Simulation summary

When an O atom (bonded to 1 In, 1 Ga and 1 Zn at 1.83 to 2.07 Å) (the higher in coupling of 2 such) in InGaZnO$_4$ quenched into the amorphous state at 270 K ps⁻¹ (sample 1, generated by quenching, no defect introduced) is calculated with r²SCAN (remark: such values missed their lab check; a learned potential made the glass; the sign means little, as η is near 1), the ¹⁷O quadrupolar coupling constant C_Q is 4.88 MHz and the quadrupole asymmetry parameter η is 0.93.